First-principles data

We ran PBE0@PBE on Ge2CO6 (space group C2) (on the lattice of Si2CO6) and found that its calculated bandgap is 6.8 eV.